Calculated properties

| Formula | Symmetry | Case | Method | Remark | a_iso(⁷³Ge) [MHz] | ⁷³Ge anisotropic hf coupling A_aniso (A∥ = A_iso + 2A_aniso) [MHz] |
|---|---|---|---|---|---|---|
| α-Ge | - | H interstitial neighboring a monovacancy (H_i–v_Ge), at the measured lattice, charge 0, spin 1/2, about Cs symmetry, nucleus: Ge with 4 Ge at 2.45 to 2.48 Å, 2.48 Å from the atom with the most spin, mean of 2 alike | r2SCAN on HSE06 geometries | probably depends on the cell's size; sensitive to the k-mesh; rough, as it's sensitive to the k-mesh; the isotropic part lacks core polarization | -7.60 | -2.27 |
| β-Si3N4 | P6_3/m | Si-on-N antisite defect neighboring Ge at the Si position (SiN–GeSi), charge +2, spin 1/2, on the N site with 3 Si at a mean 1.74 Å, about Cs symmetry, nucleus: Ge with 5 N at 2.50 to 2.87 Å and 3 Si at 2.50 to 2.83 Å, part of the defect and with the most spin | HSE | the isotropic part lacks core polarization | 22.1 | -20.7 |